DFT results

Q: What does DFT (r2SCAN) give for AlVO4 (aluminum vanadate) [P-1]?
A: The me* is 36.00 mₑ.

Q: What does r2SCAN+rVV10 give for C16H28N10NiO10 [P-1]?
A: The me* is 43.00 mₑ.

Q: What does r2SCAN+U give for NaBiMoReO8 [I-4]?
A: The me* is 4.70 mₑ.

Q: What does r2SCAN+U+rVV10 give for Rb2MnSnI6 [R-3]?
A: The me* is 0.47 mₑ.

Q: What does r2SCAN+rVV10 give for Cs3 Ho1 Sb2 [Ibam]?
A: The me* is 0.53 mₑ.

Task: estimate the r2SCAN+U+rVV10 result for Ag1 Br4 Mn1 Na1 [Imma].
Answer: me* 0.35 mₑ

Task: estimate the DFT (r2SCAN) result for Bi2 O6 Pd1 Zn1 [R3].
Answer: me* 0.69 mₑ

Q: What does r2SCAN+rVV10 give for C6H6N9Na3O3 (sodium tricyanomelaminate trihydrate) [P-62c]?
A: The me* is 13.00 mₑ.

Task: estimate the r2SCAN+rVV10 result for Ac4 N2 Se1 Te2 [C2/m].
Answer: me* 0.80 mₑ

Q: What does r2SCAN+rVV10 give for Br8 Ge3 Pb1 [R-3m]?
A: The me* is 0.43 mₑ.

Q: What does DFT (r2SCAN) give for Ag2 Pd1 Pt3 S8 [P2/m]?
A: The me* is 0.41 mₑ.

Task: estimate the r2SCAN+rVV10 result for La2 Ra1 S5 Zn1 [I4/mcm].
Answer: me* 0.57 mₑ